Computed values

compound & space group & method & remark & formation energy [eV/atom] \\
\hline
NbRuO4 & Cmmm & r²SCAN+D3(BJ) & doubtful: it includes the strain energy of another functional's geometry & -2.03 \\
CdZnSSe & P3m1 & DFT-LDA & - & -0.66 \\